Calculated properties

## NaLaSiSe₄ (I4̄, #82)
r2SCAN+rVV10 results
volume per atom: 26 Å³ per atom

## ZrTi2Ge (Cmcm)
r2SCAN results
volume per atom: 18 Å³ per atom

## HfSeS (P21/m)
r2SCAN+rVV10 results
volume per atom: 24 Å³ per atom

## Cs3Bi2Cl9 (P-3m1)
r2SCAN+rVV10 results
volume per atom: 33 Å³ per atom

## sodium yttrium scandium oxide (Na₃YSc₂O₆) (C2/m, #12)
r2SCAN results
volume per atom: 12 Å³ per atom

## CaBeGe (P4/nmm)
r2SCAN+rVV10 results
volume per atom: 18 Å³ per atom

## HgInIO6 (P321)
HSE06+D3 results
volume per atom: 13 Å³ per atom

## SrPd intermetallic (Pm3̄m, #221)
r2SCAN+rVV10 results
volume per atom: 25 Å³ per atom